The (100) face of Sr2ScO3Cl (P4/nmm) (8.1 Å thick) was studied in DFT (PBEsol), where its E_surf equals 0.75 J m⁻².
The (100) face of ordered W0.75Mo0.25 (I4/mmm) (6.7 Å thick) was studied in DFT (PBEsol), where its E_surf equals 3.54 J m⁻².
The (010) face of Ca3Mg2Ga (Cmmm) (16.1 Å thick) was studied in hybrid DFT (HSE06) (remark: doubtful: it includes the strain energy of another functional's geometry), where its E_surf equals 0.61 J m⁻².
Within AM05, the (001) surface of GaS (Pnnm) (10.9 Å film) (remark: doubtful: it includes the strain energy of another functional's geometry) is found to have an E_surf of 0.57 J m⁻².
The (010) face of HfTi2N2 (Immm) (6.1 Å thick) was studied in DFT (PBEsol), where its E_surf equals 2.03 J m⁻².
Within DFT (r2SCAN), the (001) face of AuZn5 (P2_1/m) (11.3 Å thick) is found to have an E_surf of 0.91 J m⁻².
Within hybrid DFT (HSE06), the (100) face of ZnAlNO (Pca2_1) (5.5 Å thick) is found to have an E_surf of 1.35 J m⁻².
The (001) face of Fe5Co6Al (Immm) (11.9 Å thick) was studied in DFT (r2SCAN), where its E_surf equals 2.86 J m⁻².
The (100) face of Au8InSn2 (C2/m) (22.1 Å thick) was studied in vdW-DF3-opt1 (remark: doubtful: it includes the strain energy of another functional's geometry), where its E_surf equals 0.69 J m⁻².
The (100) face of CaZn2GaSi (I-4m2) (6.0 Å thick) was studied in hybrid DFT (HSE06) (remark: doubtful: it includes the strain energy of another functional's geometry), where its E_surf equals 0.86 J m⁻².
Within vdW-DF-cx, the (100) face of Fe2Co2Ni (I4mm) (7.4 Å thick) (remark: doubtful: it includes the strain energy of another functional's geometry) is found to have an E_surf of 3.16 J m⁻².
Within SevenNet-0 (machine-learned potential), the (110) surface of HfZrCSi (P4/mmm) (5.0 Å film) is found to have an E_surf of 0.76 J m⁻².
The (10-11) face of AlB2-type zirconium diboride (10.8 Å thick) was studied in DFT (PBEsol), where its E_surf equals 3.19 J m⁻².
The (010) face of Mg5Rh6Sn (Cmmm) (13.1 Å thick) was studied in hybrid DFT (HSE06) (remark: doubtful: it includes the strain energy of another functional's geometry), where its E_surf equals 1.74 J m⁻².
The (110) face of TiNbO4 (I4_1md) (7.1 Å thick) was studied in DFT (r2SCAN), where its E_surf equals 0.91 J m⁻².
The (10-11) face of Cr2Mn (P-3m1) (9.9 Å thick) was studied in HISS (remark: doubtful: it includes the strain energy of another functional's geometry), where its E_surf equals 4.08 J m⁻².